Calculated properties

HISS run on Hf3Ge2 (P4/mbm, no. 127) finished: density of states within about 0.4 eV of the Fermi level = 0.459 states/eV per atom
PET-MAD-S 1.6 (machine-learned potential) run on (0 1 0) HfCu2Tl2S4 surface (C2/m, no. 12), 3.7 Å thick film finished: surface energy = 0.37 J/m²
DFT-PBEsol run on AlGa2B2As5 (Cm, no. 8) finished: calculated band gap = 0.28 eV
DFT (LDA) run on (0 1 0) Ge3O4 surface (Pbam, no. 55), 20.9 Å thick film finished: ionization energy = 5.92 eV
DFT-PBEsol run on MnW2Ti, (110)-oriented film, approximately 9 Å thick finished: magnetic moment = 0.23 μB per atom
DFT-r2SCAN run on LiTiNO (Pmmn) finished: lattice constant a = 2.962 Å, lattice constant b = 4.058 Å, lattice constant c = 6.041 Å
DFT-r2SCAN run on wurtz-stannite CdCu2SiS4, Ge substitutional on Cu, site fraction 1/8 finished: net spin moment of the cell = 1 μB, largest spin moment on one atom = 0.295 μB
PBEsol+D3 run on Sb2S2Te (R-3m, no. 166) (remark: doubtful: it relaxed to a cell whose proportions differ from the given one's by over 8%) finished: volume = 25.5 Å³ per atom
r2SCAN-L run on (1 0 1) Ga5AgMg4 surface (P4/mmm, no. 123), 8.9 Å thick film finished: work function = 3.88 eV
DFT-r2SCAN run on GaZr3N2 (P63/mmc, no. 194), P substitutional on N, site fraction 1/12 finished: substitution energy = 2.37 eV
DFT-HSE06 run on WB2 (R-3m, no. 166), neutral B self-interstitial, supercell size: 36 atoms, chemical potential limit: B-rich (remark: doubtful: it includes the strain energy of another functional's geometry) finished: formation energy = 1.71 eV
DFT-PBEsol run on Al5Ru6Ti (I4/mmm, no. 139), neutral vacant Al site (site 2 of 3), vs. pure elements, 24 atoms/cell finished: formation energy = 4.51 eV